Simulation summary

According to r2SCAN+rVV10 with HSE06 band edges, OsSi(100) on a HgCdTe2(001) [zincblende (100)] substrate (remark: this method missed its lab check) has a barrier height for holes going from the film to the substrate of 0.30 eV.
According to r2SCAN+rVV10 with HSE06 band edges, AgGaTe2(110) on a PbSe(110) substrate (remark: this method missed its lab check) has a barrier height for holes going from the film to the substrate of 0.00 eV and a barrier height for electrons going from the substrate to the film of 0.91 eV.